Calculated properties

orthorhombic CoRuNi2Si2 (space group Pmn2_1, #31) by HSE -> formation energy per atom -0.59 eV atom⁻¹
orthorhombic Au4In2SnSb (space group Pmm2, #25) by GGA-PBEsol -> formation energy per atom -0.17 eV atom⁻¹
cubic Mg2YAg (space group F-43m, #216) by OFR2 (remark: doubtful: it includes the strain energy of another functional's geometry) -> formation energy per atom -0.18 eV atom⁻¹
tetragonal Ba3EuH4Cl4 (space group I4mm, #107) by PET-OMat-S (machine-learned potential) -> formation energy per atom -1.65 eV atom⁻¹